Calculated properties

We ran GGA-PBE on Co3Ge2(11-20) (P-6m2, no. 187) (7.8 Å film) (remark: doubtful: it includes the strain energy of another functional's geometry) and found that its γ_surf is 1.39 J/m^2.